[DFT-r2SCAN] amorphous InGaZnO4, Ga atom (bonded to 4 O; 2.71 Å from the defect) at an O vacancy (charge +2; the missing O was bonded to 1 In and 2 Zn; nearest metals In at 2.2 Å, Zn at 2.4 Å, Zn at 2.5 Å, Ga at 2.7 Å and Ga at 2.8 Å) (remark: not checked against measurements; a learned potential made the glass; without the cell's charged background, about 0.2 eV higher per unit of positive charge; with the core hole its sign may differ): initial-state Ga 1s core-level shift (CLS) from the mean Ga binding energy in the defect-free film = 0.48 eV, initial-state contribution to the Ga 1s binding energy shift, referenced to the same atom with no defect present = 0.35 eV